Calculated properties

Compound; Symmetry; System; Functional; Calculated direct band gap [eV]
trigonal AsInO₄; P3₁21, no. 152; (0001) in-plane biaxial strain of +1.6%; HSE06@PBE; 4.290